## In<sub>2</sub>GaAlP<sub>4</sub> (Pc), neutral In-on-P antisite defect (next to 1 Al, 2 Ga and 1 In), 32-atom cell, chemical potentials of the pure elements
r2SCAN results
defect formation energy: 2.83 eV

## InGaB<sub>2</sub>N<sub>4</sub> (I-42m), neutral Ga-on-B antisite defect, 72-atom cell, chemical potentials of the pure elements
SevenNet-l3i5+D3(BJ) (machine-learned potential) results
defect formation energy: -0.22 eV

## WMo3Se6Te2 (Pm), neutral Se vacancy (site 4 of 6), 24-atom cell, from the pure elements
r2SCAN+rVV10 results
defect formation energy: 3.45 eV

## Ca<sub>8</sub>Sb<sub>5</sub>P (I-4), neutral vacancy on the Sb sublattice (site 2 of 2), 28-atom cell, chemical potentials of the pure elements
GAM results
remark: doubtful: it includes the strain energy of another functional's geometry
defect formation energy: 0.83 eV